{"compound": "AlIn2P2As", "space_group": "P3m1", "method": "HSE03", "calculated minimum direct band gap [eV]": 1.247}
{"compound": "Pt2HfSe6", "space_group": "C2/m", "method": "PBE+D3(BJ)", "cell volume per atom [Å³ per atom]": 21.9}
{"compound": "Al2O3", "space_group": "R-3c", "system": "with the lattice vectors of Ga2O3", "method": "HSE06@PBE", "calculated minimum direct band gap [eV]": 5.828, "expt.": "unstrained Al2O3 (α, R-3c): band gap = 8.8 eV (300 K)"}
{"compound": "Mo5Ta", "space_group": "P2/m", "system": "uniaxial [010] strain of +1.5%", "method": "EAM (force field)", "cell volume per atom [Å³ per atom]": 16.0}